Simulation summary

We ran PET-OMat-S (machine-learned potential) on Cr2FePt9 (P4/mmm) (remark: without LO-TO splitting) and found that its highest zone-center phonon is 209 cm⁻¹.
When Mg2La2Sb2O (I4/mmm) is calculated with DFT-PBEsol (remark: without LO-TO splitting), the highest zone-center phonon is 305 cm⁻¹.